Compound & Symmetry & Functional & Remark & Result \\
\hline
Pd$_{2}$In$_{2}$O$_{7}$ pyrochlore & - & r²SCAN & - & elastic constant (C11) 365 GPa; elastic constant (C12) 137 GPa; elastic constant (C44) 99.5 GPa \\
GdNi2As2 & I4/mmm & r²SCAN & - & elastic constant (C11) 210 GPa; elastic constant (C12) 63.3 GPa; elastic constant (C13) 96.2 GPa; elastic constant (C33) 174 GPa; elastic constant (C44) 60.8 GPa; elastic constant (C66) 22.2 GPa \\
tetragonal Bi1 N1 Nd2 & P4/nmm & r2SCAN+rVV10 & - & elastic constant (C11) 114 GPa; elastic constant (C12) 90.3 GPa; elastic constant (C13) 24.5 GPa; elastic constant (C33) 126 GPa; elastic constant (C44) 12.8 GPa; elastic constant (C66) 75.5 GPa \\
Au2In2Se3S & C2 & r2SCAN+rVV10 & - & elastic constant (C46) 8.5 GPa \\
triclinic Cr1 Mg1 O3 & P$\bar{1}$ & r2SCAN+U & - & elastic constant (C45) -0.7 GPa; elastic constant (C46) -7.7 GPa; elastic constant (C56) -4.4 GPa \\
monoclinic C3 Cr2 Ho2 & C2/m & r²SCAN & - & elastic constant (C11) 263 GPa; elastic constant (C12) 96.1 GPa; elastic constant (C13) 107 GPa; elastic constant (C22) 267 GPa; elastic constant (C23) 105 GPa; elastic constant (C33) 295 GPa \\
tetragonal Ba2 Hf1 N4 Nb1 & P4mm & r²SCAN & elastically unstable & elastic constant (C11) 138 GPa; elastic constant (C12) 170 GPa; elastic constant (C13) 74.2 GPa; elastic constant (C33) 139 GPa; elastic constant (C44) 33.0 GPa; elastic constant (C66) 98.3 GPa \\
tetragonal Mn4 P2 Y1 & P4$_{2}$/mnm & r²SCAN & - & elastic constant (C11) 153 GPa; elastic constant (C12) 41.7 GPa; elastic constant (C13) 49.4 GPa; elastic constant (C33) 215 GPa; elastic constant (C44) 87.2 GPa; elastic constant (C66) 99.9 GPa \\
monoclinic O4 P1 Sn2 & C2 & r2SCAN+rVV10 & elastically unstable & elastic constant (C11) 68.9 GPa; elastic constant (C12) 10.8 GPa; elastic constant (C13) 13.7 GPa; elastic constant (C22) 55.0 GPa; elastic constant (C23) -1.7 GPa; elastic constant (C33) 49.3 GPa \\
YRhInAl4 & P4/mmm & r²SCAN & - & elastic constant (C11) 200 GPa; elastic constant (C12) 46.0 GPa; elastic constant (C13) 48.3 GPa; elastic constant (C33) 196 GPa; elastic constant (C44) 58.9 GPa; elastic constant (C66) 56.6 GPa \\
C10H24Mn2O14 & P-1 & r2SCAN+rVV10 & - & elastic constant (C11) 75.1 GPa; elastic constant (C12) 24.0 GPa; elastic constant (C13) 19.5 GPa; elastic constant (C22) 72.5 GPa; elastic constant (C23) 13.5 GPa; elastic constant (C33) 24.9 GPa \\
triclinic Ag3 F14 Zr2 & P$\bar{1}$ & r²SCAN & - & elastic constant (C24) -5.8 GPa; elastic constant (C25) -2.3 GPa; elastic constant (C26) -19.3 GPa; elastic constant (C34) -13.3 GPa; elastic constant (C35) -15.7 GPa; elastic constant (C36) -1.5 GPa \\